Relaxed structures from a DFT study of these cases:
- an O vacancy with added H near the interface of amorphous ZrO2 on amorphous Al2O3
- an O vacancy near the interface of amorphous ZrO2 on amorphous Al2O3

They can include metastable forms and reference structures, such as a clean host or a free molecule. Learned potentials proposed many of the starting structures, and made any amorphous part.

A periodic cell (Al52HO157Zr40, net moment 1 μB), relaxed in r2SCAN:
250
Lattice="11 0 0 0 11 0 0 0 23.5601" pbc="T T T"
O 0.705 4.519 0.132
Zr 0.024 6.574 0.166
Zr 4.617 2.235 0.448
Zr 1.105 9.475 0.376
O 2.304 0.15 0.538
O 9.59 3.091 0.515
O 3.836 5.354 0.528
O 7.003 7.18 0.554
Zr 8.109 1.771 0.791
O 9.973 8.242 0.998
Zr 7.968 8.872 1.018
Zr 4.445 9.985 1.069
O 8.542 10.907 1.385
O 1.407 7.609 1.47
O 4.342 7.726 1.461
O 0.834 1.939 1.644
O 7.439 4.935 1.61
O 6.264 9.772 1.778
Zr 5.391 5.745 1.939
O 4.31 1.027 2.008
O 5.002 3.626 2.04
O 10.192 5.815 2.11
Zr 10.993 3.801 2.159
O 0.62 9.925 2.329
O 6.94 1.588 2.567
O 3.212 9.817 2.688
Zr 2.04 0.599 2.755
Zr 10.655 8.088 2.987
O 1.631 4.309 3.052
O 8.483 8.927 3.086
Zr 2.953 7.872 3.276
Zr 8.331 5.335 3.407
O 3.937 6.1 3.402
O 6.661 6.68 3.394
Zr 7.438 10.758 3.416
Zr 5.186 2.338 3.619
O 9.514 3.587 3.595
O 1.22 7.037 4.011
O 3.29 1.576 4.121
O 9.068 0.721 4.199
O 6.964 3.916 4.221
O 9.419 6.97 4.368
O 0.974 0.758 4.469
O 6.075 9.579 4.471
Zr 2.676 4.93 4.612
O 4.424 3.875 4.73
Zr 7.493 7.942 4.874
O 10.943 8.992 4.903
Zr 8.365 2.494 5.036
O 6.488 1.452 5.167
O 3.458 8.377 5.155
Zr 10.416 10.825 5.518
O 1.788 3.373 5.645
O 8.512 9.64 5.65
O 7.568 5.975 5.697
Zr 2.351 1.398 5.98
Zr 5.869 4.746 5.989
Zr 0.005 7.144 5.967
O 1.671 5.886 6.186
Zr 4.8 9.447 6.154
O 4.176 0.417 6.306
O 10.058 1.962 6.28
O 10.246 5.209 6.301
O 4.218 5.913 6.482
O 7.752 3.474 6.719
O 6.523 8.305 6.66
O 1.333 10.842 6.767
O 4.901 3.263 7.204
Zr 0.768 4.136 7.243
Zr 5.787 1.419 7.444
O 1.123 8.078 7.425
Zr 8.536 5.287 7.539
O 7.817 0.803 7.632
Zr 7.853 9.675 7.58
O 9.962 10.459 7.581
Zr 2.923 6.895 7.685
O 9.357 7.356 7.671
O 1.61 2.324 7.923
O 5.856 10.353 7.941
O 6.468 5.316 7.974
O 3.773 8.749 7.979
Zr 9.582 1.621 8.249
O 10.042 3.756 8.436
Zr 0.783 9.865 8.447
O 1.573 5.474 8.579
O 4.037 1.024 8.918
Zr 5.139 4.247 9.029
O 6.223 2.441 9.227
O 0.041 0.752 9.521
O 4.122 6.081 9.458
O 8.442 9.323 9.504
Zr 4.341 10.058 9.55
O 8.619 5.601 9.58
Zr 2.268 1.787 9.799
O 3.256 3.65 9.771
O 2.225 10.434 9.83
Zr 9.512 7.461 9.885
O 0.114 8.709 10.046
O 8.964 2.187 10.121
O 5.808 8.51 10.182
O 2.33 7.412 10.374
Zr 2.174 5.329 10.519
O 0.878 3.703 10.648
Zr 9.614 4.079 10.631
O 5.85 10.969 10.707
Zr 5.621 1.912 11.097
O 5.594 4.068 11.078
O 10.693 6.06 11.096
Zr 4.498 7.298 11.126
Zr 7.321 9.64 11.182
Zr 10.197 0.878 11.457
O 3.707 1.614 11.473
O 3.707 9.154 11.504
O 8.492 7.86 11.573
Zr 1.587 8.97 11.594
O 1.296 1.431 11.787
O 8.226 0.379 11.928
O 8.229 4.469 12.148
O 6.196 6.58 12.233
O 10.196 2.77 12.262
Al 6.512 4.838 12.303
O 3.302 5.909 12.279
O 10.947 10.115 12.291
Al 0.912 3.177 12.377
Al 2.749 1.213 12.931
O 6.466 2.129 12.937
Al 10.813 6.274 12.872
Al 7.631 7.357 13.085
O 1.161 7.463 13.066
O 0.729 4.783 13.23
O 7.035 9.122 13.158
O 2.115 10.456 13.433
Al 8.122 1.388 13.497
O 2.243 2.889 13.566
O 9.152 6.302 13.662
O 4.261 0.637 13.834
O 9.828 0.808 13.822
Al 2.739 6.598 13.857
Al 0.288 10.702 14.041
O 6.58 4.604 14.068
Al 8.389 4.587 14.161
O 3.595 8.159 14.184
Al 5.635 1.539 14.4
O 8.656 2.861 14.446
Al 3.609 9.999 14.43
O 7.057 0.493 14.719
O 6.869 7.292 14.816
Al 6.878 9.728 14.811
Al 1.537 4.057 14.86
O 4.393 5.892 14.878
O 0.845 1.193 15.077
Al 10.221 2.161 15.09
Al 5.065 7.546 15.127
O 1.956 5.792 15.297
O 10.653 9.715 15.347
Al 5.413 4.569 15.381
O 5.213 9.477 15.384
O 10.851 3.86 15.545
O 5.253 2.75 15.646
O 8.14 9.19 15.909
O 8.42 5.195 15.964
O 3.092 10.786 15.962
Al 8.155 7.318 16.101
Al 2.164 1.302 16.224
O 2.381 3.137 16.19
O 9.926 7.108 16.344
O 9.622 1.281 16.495
Al 9.208 10.504 16.541
Al 10.231 5.246 16.626
Al 10.885 8.55 16.633
Al 2.312 6.104 17.046
O 5.798 4.89 17.113
H 1.369 8.267 17.076
Al 4.274 10.313 17.246
Al 5.563 2.329 17.42
O 5.367 0.631 17.629
O 7.258 2.922 17.615
Al 7.599 4.842 17.566
O 0.683 5.722 17.614
O 3.302 7.504 17.584
O 7.357 6.971 17.665
O 7.95 0.086 17.78
Al 8.536 1.738 17.77
O 10.215 9.748 17.79
O 2.444 1.46 17.94
Al 5.274 7.5 17.873
Al 2.518 3.26 18.003
O 9.567 4.472 18.148
O 3.174 4.966 18.078
O 5.432 9.222 18.119
O 2.929 10.063 18.43
O 4.428 3.03 18.639
Al 4.873 4.846 18.692
Al 2.291 8.5 18.767
Al 6.73 10.293 18.756
O 1.06 3.52 19.069
Al 0.094 5.068 19.249
O 9.193 2.057 19.345
O 5.209 6.502 19.313
O 7.566 5.122 19.353
Al 7.976 7.015 19.427
Al 10.68 10.305 19.391
Al 2.599 0.469 19.495
O 0.71 8.879 19.627
O 7.589 8.908 19.567
O 9.709 6.885 19.695
O 0.793 0.592 19.768
Al 8.759 3.835 19.794
O 6.649 0.4 20.26
O 1.103 6.187 20.257
O 2.974 7.943 20.299
O 2.636 2.024 20.448
Al 0.861 2.302 20.359
O 5.268 4.39 20.482
Al 3.891 3.188 20.649
Al 0.031 7.567 20.578
O 9.435 10.716 20.562
Al 8.239 1.224 20.677
O 10.209 4.222 20.757
O 3.683 10.671 20.803
O 7.75 2.964 20.992
Al 5.749 6.062 21.112
Al 2.677 6.313 21.071
O 7.21 7.051 21.111
Al 7.2 8.787 21.284
O 2.923 4.526 21.396
Al 3.915 8.934 21.41
Al 5.244 0.293 21.46
O 4.991 2.201 21.637
O 5.612 9.394 21.679
Al 6.338 3.434 21.828
O 4.376 6.914 21.933
O 0.395 2.402 22.097
O 0.111 8.104 22.284
Al 9.489 10.593 22.318
O 8.441 0.995 22.463
O 6.46 5.059 22.506
Al 10.32 3.857 22.562
O 8.322 9.283 22.563
O 2.01 6.4 22.782
O 9.397 5.515 22.956
O 3.142 8.891 23.098
O 0.024 10.945 23.068
Al 2.482 4.544 23.167
O 5.102 0.339 23.253
Al 1.235 1.527 23.471
O 6.551 2.707 23.499
O 2.735 2.768 23.458
Al 7.731 5.673 23.543
Al 3.518 7.082 23.552

A periodic cell (Al52HO157Zr40, net moment 1 μB), relaxed in r2SCAN:
250
Lattice="11 0 0 0 11 0 0 0 23.5601" pbc="T T T"
O 0.726 4.49 0.113
Zr 0.03 6.554 0.076
Al 3.308 7.094 0.056
Zr 1.163 9.424 0.336
Zr 4.607 2.24 0.444
O 9.671 3.005 0.49
O 3.745 5.362 0.518
O 7.097 7.196 0.468
O 2.351 0.122 0.565
Zr 8.133 1.778 0.827
O 10.098 8.226 1.046
Zr 4.488 9.963 1
Zr 8.042 8.837 1.085
O 1.748 7.537 1.226
O 4.411 7.729 1.398
O 8.588 10.917 1.403
O 7.393 4.922 1.582
O 0.895 1.92 1.689
O 6.32 9.781 1.73
Zr 5.353 5.765 1.89
O 4.374 1.055 1.997
O 4.989 3.647 2.006
O 10.138 5.762 2.13
Zr 10.992 3.791 2.155
O 0.799 9.748 2.4
O 6.981 1.628 2.604
O 3.381 9.854 2.687
Zr 2.089 0.551 2.771
Zr 10.688 8.01 3.045
O 1.617 4.304 3.064
O 8.516 8.941 3.124
Zr 2.996 7.919 3.205
O 6.696 6.709 3.343
Zr 8.317 5.329 3.37
O 3.966 6.135 3.387
Zr 7.42 10.771 3.392
Zr 5.18 2.387 3.617
O 9.478 3.535 3.56
O 1.299 6.997 3.862
O 3.316 1.55 4.135
O 6.943 3.929 4.23
O 9.028 0.678 4.271
O 9.419 6.954 4.399
O 0.975 0.736 4.462
O 6.103 9.618 4.483
Zr 2.629 5.02 4.591
O 4.386 3.92 4.703
Zr 7.482 7.948 4.887
Zr 8.346 2.491 5.042
O 10.98 8.946 4.951
O 3.468 8.433 5.122
O 6.442 1.492 5.192
Zr 10.433 10.801 5.537
O 1.806 3.421 5.653
O 7.531 5.996 5.713
O 8.574 9.546 5.719
Zr 2.333 1.434 5.978
Zr 5.823 4.776 5.978
Zr 10.889 7.168 6.1
O 1.604 5.954 6.183
Zr 4.773 9.485 6.162
O 10.069 1.985 6.282
O 10.208 5.179 6.3
O 4.132 0.462 6.394
O 4.174 5.951 6.471
O 7.731 3.47 6.734
O 6.491 8.35 6.671
O 1.308 10.879 6.777
O 4.874 3.309 7.208
Zr 0.766 4.153 7.242
Zr 5.785 1.477 7.458
Zr 8.507 5.259 7.545
O 1.115 8.122 7.472
O 7.816 0.838 7.608
Zr 7.824 9.724 7.595
O 9.954 10.499 7.615
Zr 2.895 6.937 7.69
O 9.409 7.315 7.68
O 1.628 2.355 7.956
O 6.445 5.354 7.962
O 3.766 8.789 7.978
O 5.845 10.411 7.971
Zr 9.582 1.654 8.246
O 10.043 3.778 8.454
Zr 0.777 9.907 8.468
O 1.575 5.488 8.575
Zr 5.133 4.298 9.034
O 4.077 1.105 9.077
O 6.221 2.495 9.229
O 4.117 6.12 9.482
O 8.407 9.313 9.501
O 0.044 0.808 9.551
O 8.583 5.61 9.587
Zr 4.343 10.095 9.568
O 3.266 3.668 9.817
O 2.214 10.497 9.827
Zr 2.238 1.816 9.874
Zr 9.488 7.471 9.923
O 0.082 8.747 10.047
O 8.951 2.219 10.122
O 5.793 8.542 10.205
O 2.319 7.447 10.377
Zr 2.19 5.354 10.52
Zr 9.602 4.111 10.641
O 0.859 3.751 10.688
O 5.834 0.004 10.779
Zr 5.483 1.953 11.075
O 5.61 4.114 11.076
O 10.636 6.111 11.125
Zr 4.473 7.353 11.173
Zr 7.31 9.671 11.2
Zr 10.165 0.925 11.456
O 3.692 9.217 11.463
O 3.604 1.665 11.603
O 8.468 7.872 11.603
Zr 1.568 9.011 11.585
O 1.217 1.494 11.902
O 8.23 0.396 11.952
O 8.248 4.552 12.193
O 10.135 2.803 12.28
Al 6.515 4.887 12.3
O 3.253 5.908 12.266
O 6.172 6.622 12.261
O 10.883 10.119 12.286
Al 0.851 3.253 12.422
O 6.402 2.127 12.912
Al 10.764 6.363 12.901
O 1.145 7.521 13.036
Al 2.633 1.324 13.117
Al 7.581 7.402 13.133
O 7.033 9.156 13.17
O 0.572 4.836 13.272
O 2.103 10.429 13.336
Al 8.088 1.42 13.506
O 2.251 3.097 13.582
O 9.114 6.409 13.77
Al 2.743 6.655 13.838
O 9.803 0.786 13.877
O 4.14 0.697 13.975
O 3.725 8.171 13.962
Al 0.301 10.734 13.952
Al 8.388 4.598 14.142
O 6.592 4.666 14.063
Al 3.622 9.963 14.298
Al 5.577 1.566 14.406
O 8.664 2.87 14.47
O 7.036 0.565 14.732
Al 1.498 4.178 14.841
O 4.331 5.924 14.843
Al 6.968 9.799 14.815
O 1.023 1.299 14.862
O 6.821 7.343 14.909
Al 10.252 2.142 15.086
O 1.835 5.961 15.24
Al 4.989 7.608 15.167
Al 5.388 4.652 15.334
O 5.293 9.564 15.326
O 5.206 2.874 15.556
O 10.869 3.82 15.569
O 8.411 9.221 15.692
O 0.148 10.125 15.658
O 2.942 10.213 15.891
O 8.415 5.141 15.982
Al 8.242 7.377 16.049
Al 1.556 0.22 16.217
O 9.758 1.236 16.547
O 2.407 3.866 16.45
Al 9.526 10.361 16.549
Al 10.18 5.142 16.641
O 9.907 7.025 16.586
O 4.438 7.747 16.846
Al 2.253 5.603 16.958
Al 4.364 10.056 17.047
O 5.839 4.96 17.083
O 4.939 0.724 17.306
Al 5.406 2.345 17.28
Al 7.588 4.589 17.483
H 1.421 7.849 17.491
O 2.081 1.165 17.619
O 7.175 2.783 17.557
O 7.413 7.279 17.642
Al 8.528 1.632 17.727
O 0.61 5.653 17.667
O 8.029 10.962 17.74
Al 2.426 2.852 17.887
Al 5.716 7.75 18.01
Al 10.671 7.766 18
O 10.204 9.534 17.975
O 9.614 4.245 18.11
O 5.63 9.464 18.256
O 2.966 9.845 18.336
O 4.222 3.205 18.424
O 3.231 5.696 18.394
Al 4.867 5.106 18.625
Al 2.231 8.382 18.827
Al 7.025 10.216 18.942
O 1.13 3.338 19.052
Al 0.196 4.835 19.249
O 7.679 5.12 19.2
O 9.142 1.988 19.323
Al 2.722 0.26 19.372
O 5.535 6.679 19.366
Al 7.951 6.951 19.426
O 9.777 7.031 19.459
Al 10.707 10.213 19.534
Al 8.8 3.779 19.748
O 0.649 8.68 19.679
O 7.717 8.817 19.757
O 0.945 0.39 19.852
O 2.818 1.901 20.118
O 1.087 6.098 20.181
O 3.052 7.843 20.227
O 6.733 0.404 20.274
O 5.306 4.445 20.313
Al 1.046 2.117 20.369
Al 3.974 3.186 20.44
O 9.493 10.741 20.648
Al 8.285 1.242 20.735
O 10.224 4.223 20.71
O 3.786 10.542 20.706
Al 0.026 7.381 20.796
Al 2.722 6.189 20.924
O 7.803 3.003 21.008
Al 5.779 6.053 21.151
O 7.373 6.896 21.203
O 2.956 4.408 21.3
Al 5.281 0.248 21.417
Al 4.02 8.79 21.391
O 5.033 2.201 21.49
Al 7.286 8.636 21.462
O 5.703 9.327 21.718
Al 6.356 3.384 21.83
O 4.389 6.891 21.917
O 0.488 2.375 22.032
O 0.191 8.323 22.303
Al 9.536 10.614 22.417
O 8.449 0.993 22.499
Al 10.351 3.838 22.538
O 6.364 4.998 22.53
O 1.989 6.33 22.587
O 8.425 9.259 22.64
O 9.35 5.383 22.958
O 3.169 8.898 23.02
Al 2.478 4.509 23.086
O 0.052 0.018 23.172
O 5.073 0.354 23.186
O 2.738 2.731 23.409
Al 1.241 1.495 23.516
O 6.556 2.648 23.477
Al 7.71 5.627 23.509

A periodic cell (Al52HO157Zr40, charge -1), relaxed in r2SCAN:
250
Lattice="11 0 0 0 11 0 0 0 23.5601" pbc="T T T"
O 0.719 4.503 0.13
Zr 0.034 6.546 0.208
Zr 4.633 2.243 0.438
Zr 1.111 9.466 0.38
O 2.309 0.146 0.537
O 9.607 3.079 0.512
O 3.862 5.349 0.529
O 7.018 7.197 0.521
Zr 8.114 1.773 0.8
O 9.957 8.206 1.049
Zr 7.979 8.874 1.051
Zr 4.451 9.997 1.074
O 8.546 10.909 1.394
O 1.405 7.616 1.5
O 4.357 7.716 1.478
O 0.849 1.933 1.643
O 7.447 4.949 1.604
O 6.266 9.779 1.794
Zr 5.395 5.734 1.944
O 4.308 1.034 2.003
O 5.009 3.624 2.044
O 10.202 5.783 2.124
Zr 10.998 3.784 2.166
O 0.617 9.932 2.332
O 6.934 1.592 2.564
O 3.213 9.815 2.688
Zr 2.042 0.594 2.759
Zr 10.672 8.097 3.011
O 1.63 4.307 3.064
O 8.481 8.947 3.115
Zr 2.963 7.866 3.276
Zr 8.336 5.336 3.406
O 3.945 6.091 3.413
O 6.677 6.692 3.384
Zr 7.427 10.769 3.437
Zr 5.18 2.337 3.62
O 9.508 3.575 3.593
O 1.228 7.042 4.022
O 3.289 1.566 4.125
O 9.067 0.727 4.2
O 6.959 3.922 4.221
O 9.418 6.97 4.369
O 0.969 0.759 4.471
O 6.069 9.575 4.479
Zr 2.672 4.936 4.628
O 4.418 3.868 4.736
Zr 7.492 7.947 4.88
O 10.937 8.993 4.925
Zr 8.357 2.497 5.04
O 6.491 1.438 5.149
O 3.459 8.384 5.15
Zr 10.407 10.832 5.528
O 1.789 3.371 5.651
O 7.556 5.979 5.7
O 8.502 9.652 5.66
Zr 2.344 1.393 5.987
Zr 5.856 4.749 5.997
Zr 10.988 7.142 5.992
O 1.654 5.885 6.193
Zr 4.795 9.446 6.162
O 4.167 0.416 6.31
O 10.046 1.963 6.286
O 10.23 5.198 6.295
O 4.199 5.912 6.481
O 7.734 3.474 6.719
O 6.521 8.306 6.668
O 1.313 10.844 6.77
O 4.891 3.264 7.211
Zr 0.752 4.129 7.243
O 1.119 8.083 7.431
Zr 5.77 1.421 7.469
Zr 8.524 5.287 7.542
O 7.803 0.81 7.644
Zr 7.84 9.684 7.592
O 9.945 10.464 7.59
Zr 2.906 6.898 7.707
O 9.363 7.347 7.665
O 1.591 2.319 7.926
O 5.847 10.354 7.942
O 6.455 5.315 7.977
O 3.77 8.749 7.974
Zr 9.571 1.623 8.263
O 10.024 3.757 8.434
Zr 0.764 9.867 8.461
O 1.55 5.467 8.571
O 4.03 1.03 8.914
Zr 5.125 4.246 9.043
O 6.211 2.441 9.24
O 0.021 0.75 9.53
O 4.118 6.08 9.454
O 8.418 9.315 9.514
O 8.601 5.604 9.578
Zr 4.327 10.061 9.552
Zr 2.251 1.786 9.808
O 3.241 3.651 9.772
O 2.211 10.454 9.809
Zr 9.484 7.461 9.911
O 0.088 8.71 10.046
O 8.95 2.187 10.128
O 5.797 8.51 10.18
O 2.316 7.425 10.319
Zr 2.148 5.336 10.517
O 0.854 3.707 10.646
Zr 9.606 4.079 10.637
O 5.841 10.972 10.702
Zr 5.608 1.911 11.118
O 5.592 4.069 11.087
O 10.665 6.068 11.099
Zr 4.484 7.304 11.128
Zr 7.299 9.635 11.205
Zr 10.179 0.877 11.476
O 3.693 1.603 11.475
O 3.688 9.164 11.458
O 8.471 7.862 11.604
Zr 1.57 8.96 11.604
O 1.281 1.44 11.782
O 8.204 0.374 11.938
O 8.239 4.472 12.137
O 3.257 5.905 12.215
O 6.187 6.58 12.225
O 10.184 2.769 12.27
Al 6.522 4.843 12.306
O 10.932 10.111 12.282
Al 0.896 3.191 12.383
Al 2.724 1.223 12.942
O 6.447 2.128 12.949
Al 10.79 6.288 12.88
O 1.144 7.469 13.028
Al 7.581 7.359 13.131
O 0.707 4.8 13.22
O 6.985 9.115 13.174
O 2.104 10.448 13.396
Al 8.102 1.374 13.522
O 2.234 2.913 13.548
O 9.124 6.314 13.678
O 9.816 0.784 13.82
Al 2.762 6.563 13.84
O 4.223 0.645 13.853
Al 0.291 10.675 14.047
O 6.627 4.621 14.063
O 3.598 8.169 14.066
Al 8.413 4.583 14.174
Al 5.602 1.539 14.419
Al 3.577 9.988 14.428
O 8.654 2.849 14.455
O 4.401 5.853 14.633
O 7.024 0.492 14.717
Al 6.847 9.727 14.838
Al 1.545 4.079 14.878
O 6.802 7.301 14.892
O 0.85 1.179 15.047
Al 10.229 2.144 15.088
Al 4.948 7.527 15.129
Al 5.401 4.614 15.324
O 1.971 5.809 15.292
O 5.181 9.491 15.401
O 10.726 9.662 15.36
O 10.842 3.855 15.52
O 5.218 2.816 15.585
O 8.177 9.191 15.844
O 8.431 5.207 15.976
O 3.025 10.718 15.961
Al 8.2 7.344 16.104
Al 2.156 1.259 16.229
O 2.361 3.087 16.154
O 9.957 7.115 16.377
O 9.629 1.224 16.473
Al 9.335 10.401 16.509
Al 10.249 5.251 16.634
Al 0.195 8.456 16.652
O 4.342 7.381 16.776
O 5.861 4.896 17.061
Al 2.248 6.368 17.07
Al 4.302 10.239 17.194
Al 5.497 2.359 17.347
O 5.255 0.686 17.421
O 7.236 2.835 17.548
Al 7.636 4.654 17.507
O 0.683 5.63 17.623
Al 8.517 1.65 17.734
O 7.338 7.149 17.685
O 10.332 9.725 17.787
O 7.997 10.989 17.781
O 2.441 1.466 17.941
Al 2.514 3.317 17.933
O 3.196 5.023 17.885
Al 5.582 7.588 17.98
O 9.567 4.378 18.112
O 5.53 9.313 18.204
O 2.957 9.965 18.432
H 2.721 7.073 18.482
O 4.4 3.09 18.602
Al 4.839 4.929 18.586
Al 2.103 8.491 18.841
Al 6.882 10.227 18.862
O 1.127 3.531 19.107
O 9.145 2.037 19.308
Al 0.124 5.058 19.259
O 7.59 5.111 19.257
O 5.197 6.548 19.329
Al 8.022 6.955 19.438
Al 10.667 10.332 19.396
Al 2.639 0.446 19.456
O 9.732 6.79 19.716
O 7.688 8.858 19.671
O 0.826 0.585 19.773
Al 8.787 3.817 19.76
O 0.609 8.906 19.784
O 6.677 0.414 20.254
O 1.078 6.167 20.335
Al 0.943 2.286 20.365
O 5.306 4.4 20.43
O 2.867 8.035 20.436
O 2.696 1.994 20.46
Al 3.924 3.204 20.587
Al 10.993 7.531 20.65
O 9.433 10.763 20.574
Al 8.253 1.249 20.687
O 10.218 4.191 20.747
O 3.732 10.682 20.791
O 7.787 2.994 21.007
Al 5.724 6.045 21.11
Al 2.668 6.354 21.088
O 7.228 6.976 21.119
O 2.964 4.546 21.386
Al 7.22 8.706 21.363
Al 3.926 8.972 21.431
Al 5.274 0.31 21.451
O 5.019 2.216 21.615
O 5.646 9.385 21.693
Al 6.35 3.443 21.814
O 4.388 6.924 21.936
O 0.424 2.393 22.094
Al 9.488 10.602 22.323
O 0.093 8.072 22.355
O 8.425 0.994 22.476
O 6.426 5.051 22.526
Al 10.332 3.845 22.55
O 8.358 9.265 22.59
O 2.031 6.398 22.821
O 9.403 5.502 22.958
O 3.171 8.903 23.136
O 0.023 10.934 23.079
O 5.11 0.347 23.247
Al 2.503 4.546 23.153
Al 1.256 1.527 23.471
O 6.565 2.71 23.496
O 2.752 2.771 23.458
Al 7.729 5.677 23.525
Al 3.55 7.083 23.556
